DFT results

compound & symmetry & case & theory & remark & result \\
\hline
InGa3Se4 & P3m1 & Te substituting for Se (site 4 of 4), 1 in 16 & HSE06 & - & computed maximum bandgap in the neighbourhood of the Fermi energy 1.485 eV; computed E_gap (HOMO-LUMO) 1.485 eV \\
La₃YO₆ & P3m1, no. 156 & neutral La-site vacancy (site 1 of 3), 40-atom cell, chemical potentials of the pure elements & vdW-DF2 & doubtful: it includes the strain energy of another functional's geometry & energy of formation 12.57 eV \\
ε-Ti₂N(001) surface & P4₂/mnm, no. 136 & 4.5 Å thick layer & PBE & - & E_vac − E_F 3.46 eV \\
WMoN2 & Pmm2 & - & PBE & - & cell length a 2.868 Å; cell parameter along the b axis 2.877 Å; cell parameter along the c axis 4.980 Å \\
Mo3TlTe3 & P63/m & (0001) surface, 6.9 Å film & PBE & - & mean distance to the closest neighbouring atom 2.799 Å; film thickness (nucleus to nucleus) 4.824 Å; smallest interatomic separation 2.458 Å \\
Ta₂CuAl(110) surface & Pmmm, no. 47 & 7.0 Å thick layer & PET-MAD-S 1.6 (machine-learned potential) & - & γ_surf 2.25 J m⁻² \\
KNaSb₂O₆ & R3, no. 146 & neutral Na-on-K antisite defect, 40-atom cell, chemical potentials of the pure elements & PBE & - & energy of formation 0.05 eV \\
GeBiSbTe₄ & R3m, no. 160 & sheet, thickness 1 layer & LDA & doubtful & CBM depth below vacuum 4.98 eV \\